Ba2MoN5Ta in Cmc2_1, #36 (at 300 K) was studied in r²SCAN, where its median mean free path (MFP) of heat-conducting phonons equals 14 nm, its median vg of heat-carrying phonons equals 2.1 km/s and its median lifetime of the phonons responsible for heat conduction equals 7.0 ps.

Within HSE06 + spin-orbit coupling, Ba2GaSnAs in P21/m is found to have a thermopower of the undoped material at 300 K assuming DOS-proportional scattering of 372 μV K⁻¹, a thermopower of the undoped material at 600 K assuming DOS-proportional scattering of 207 μV K⁻¹ and a thermopower of the undoped material at 900 K assuming DOS-proportional scattering of 149 μV K⁻¹.

ordered Na0.5Li1.5Si3 in Pnma, #62 was studied in r²SCAN (remark: may be too low, without LO-TO splitting), where its phonon cut-off frequency ν_max equals 457 1/cm.

MoNbO6Sr2 in C2/m, #12 was studied in HSE06, where its electronic contribution to the dielectric constant equals 5.81, its refractive index equals 2.41, its refractive index anisotropy (Δn) equals 0.068, its sub-bandgap reflectance equals 0.171 and its electronic polarisability equals 19.3 Å³ per formula unit.

Be2CaN2 in I4/mcm, #140 (at 300 K) was studied in r²SCAN, where its phonon frequency below which 50% of the heat is carried equals 226 1/cm and its phonon frequency below which 90% of the heat is carried equals 583 1/cm.

Within PBEsol + spin-orbit coupling, ordered Ta0.5Nb0.5Mn in P4/mmm, #123 is found to have a phonon energy at which the cumulative resistivity at 77 K reaches 50% of its total of 18 meV.

FLaSe in P-6m2, #187 was studied in r2SCAN + spin-orbit coupling, where its thermopower of the undoped material at 900 K assuming DOS-proportional scattering equals -820 μV K⁻¹.

Within r2SCAN + spin-orbit coupling, InScSe3 in Cmc2_1, #36 (remark: The undoped crystal's own electrons and holes change the coefficient by 10 μV/K or more up to 10¹⁹ per cm³ at 900 K, and the second set's often at heavier doping and lower temperature too. Those values hang on the gap, and on giving electrons and holes the same relaxation time. r2SCAN usually makes a gap too narrow. HSE06 gives these bands a gap of 1.29 eV) is found to have an intrinsic S at 600 K of -178 μV K⁻¹ and an intrinsic S at 900 K of -168 μV K⁻¹.